DFT results

anatase TiO2 (I41/amd), N on O's site, charge 0, spin 1/2, about C2v symmetry, nucleus: Ti with 5 O at 1.92 to 2.00 Å and 1 N at 2.07 Å, 2.07 Å from the atom with the most spin by HSE06 hybrid DFT (remark: this charge is never the stable one) => A_iso(⁴⁷Ti) 3.39 MHz, titanium-47 axial hyperfine parameter b, defined by A∥ = a + 2b -0.49 MHz, ⁴⁷Ti quadrupolar coupling constant -5.93 MHz, η_Q 0.62, Voronoi spin population of the atom 0.006 electrons, PAW-sphere s spin population of the atom -0.001 electrons